Computed values

1. rhombohedral AlGa6P6As in R3m, v_Ga⁰ (site 4 of 6), relative to the pure elements, supercell of 42 atoms: SevenNet-0 (machine-learned potential) defect formation enthalpy ΔH_f 2.12 eV
2. hexagonal VYN2 in P63/mmc, (11-20) facet, 7.7 Å thick layer: DFT-r2SCAN (remark: doubtful) calculated E_g 0.00 eV
3. orthorhombic Ca2Sr2SO3 in Imm2: DFT-r2SCAN V/N 18.4 A^3/atom
4. monoclinic AgRhTe4 in P2/m, (100) facet, 5.1 Å thick layer: DFT-PBEsol DOS near E_F (about ±0.2 eV) 0.742 states/eV per atom
5. trigonal NiLaO6I in P312, (11-20) facet, 10.4 Å thick layer: DFT-HSE06 surface energy 1.52 J m⁻²
6. tetragonal GaIn4As5 in I-4, v_As⁰ (next to 4 In), relative to the pure elements, supercell of 40 atoms: MS-B86bl (remark: doubtful: it includes the strain energy of another functional's geometry) defect formation enthalpy ΔH_f 2.43 eV
7. tetragonal Os2GdSi2 in I4/mmm: DFT-PBEsol heat of formation -0.73 eV per atom
8. orthorhombic VTiHf2O8 in Pmmm, Ti_Hf⁰ (site 2 of 2), 36-atom host supercell: HSE12s calculated electronic gap between occupied and empty levels 3.045 eV, net μ_spin per cell 3 Bohr magnetons, maximum local spin moment 0.921 Bohr magnetons
9. tetragonal USiS in P4/nmm, (100) facet, 7.4 Å thick layer: DFT (LDA) total magnetic moment per atom 0.60 μB per atom
10. orthorhombic Zr2IBr5 in Amm2, v_I⁰, relative to the pure elements, supercell of 32 atoms: HSE06+D3(BJ) (remark: doubtful: it includes the strain energy of another functional's geometry) defect formation enthalpy ΔH_f 4.03 eV
11. monoclinic In2Ba3As4 in C2/m, (010) facet, 8.8 Å thick layer: DFT-HSE06 average nearest-neighbor distance 2.787 Å, film thickness t from the outermost nuclear positions 7.169 Å, shortest interatomic contact 2.521 Å
12. tetragonal ZrSc2MgO in P4/mmm: HISS DOS near E_F (about ±0.4 eV) 0.505 states/eV per atom
13. tetragonal SnBe2SiAs4 in I-4, Cu_Be (site 2 of 2), substitution level 1/10: PBEsol+D3(BJ) (remark: doubtful: it includes the strain energy of another functional's geometry) substitutional energy 1.08 eV
14. rhombohedral ZrMgO3 in R-3, (11-20) facet, 10.7 Å thick layer: DFT-PBEsol surface energy 1.58 J m⁻²
15. trigonal CrLiRbO4 in P31c, H_O (5-fold site), substitution level 1/24: DFT-r2SCAN net μ_spin per cell 1 Bohr magnetons, maximum local spin moment 0.782 Bohr magnetons
16. hexagonal ZrO in P-62m, Co_Zr (3-fold site), substitution level 1/18: DFT-HSE06 DOS near E_F (about ±0.4 eV) 0.172 states/eV per atom
17. Cs2NaInH6 in Fm-3m, Sr substituting for Cs, 1 in 8: DFT-HSE06 calculated maximum gap around the Fermi energy 1.951 eV, calculated electronic gap between occupied and empty levels 0.000 eV
18. NbWAlC in P-3m1, neutral Al-on-C antisite (next to 6 W), 32-atom cell, from the pure elements: DFT-HSE06 (remark: doubtful: it includes the strain energy of another functional's geometry) defect formation enthalpy ΔH_f 4.42 eV
19. monoclinic Sn6AgAu2Pd3 in C2/m, (100) facet, 6.6 Å thick layer: DFT-PBEsol surface energy 1.02 J m⁻²
20. rhombohedral In2Cd2O5 in R3m: DFT (LDA) (remark: doubtful: it includes the strain energy of another functional's geometry) heat of formation -1.44 eV per atom
21. super-Cmcm InSb, Sc_In (site 1 of 2), substitution level 1/12: DFT (LDA) (remark: doubtful: it includes the strain energy of another functional's geometry) substitutional energy -1.42 eV
22. tetragonal CaSi3 in I4/mmm, As_Si (site 2 of 2), substitution level 1/48: GAM (remark: doubtful: it includes the strain energy of another functional's geometry) substitutional energy 0.27 eV
23. monoclinic Na2GeS3 in P21/c, O_S (5-fold site), substitution level 1/12: DFT-HSE06 unit cell dimension a 6.805 Å, lattice constant b 15.23 Å, lattice parameter c 5.830 Å, average distance from the dopant site to its nearest neighbor 1.723 Å, ΔV_atom/V_atom -3.258 %
24. trigonal Ti4Mg2CN in P-3m1: DFT-PBEsol V/N 14.8 A^3/atom
25. monoclinic Ru5CoTiTa in Pm: DFT-PBEsol calculated E_g 0.00 eV
26. tetragonal VHf4N4 in I4/m, (100) facet, 6.9 Å thick layer: DFT-PBEsol average nearest-neighbor distance 2.088 Å, film thickness t from the outermost nuclear positions 6.330 Å, shortest interatomic contact 1.923 Å
27. RuCo4Ni in Amm2: vdW-DF2 calculated E_g 0.00 eV
28. FeCoPtNi in R3m: EAM (force field) (remark: doubtful: the cell is unstable against strain in DFT) VRH shear modulus G 49.72 GPa, Young's modulus E in the Hill approximation 136.2 GPa, C11 272.4 GPa, C12 143.1 GPa, C13 113.5 GPa, C33 278.1 GPa
29. Rh5Ni in P4/mmm, (110) surface, 7.5 Å film: vdW-DF2 (remark: doubtful: it includes the strain energy of another functional's geometry) surface energy 1.83 J m⁻²
30. rock-salt PbSe, Na_Pb, 3.7% Na-doped: SOGGA calculated electronic gap between occupied and empty levels 0.000 eV
31. tetragonal In3Rb2 in I4/mmm: DFT-r2SCAN heat of formation -0.28 eV per atom
32. trigonal Ge4Si5C3 in P3m1: HSEsol DOS near E_F (about ±0.4 eV) 0.130 states/eV per atom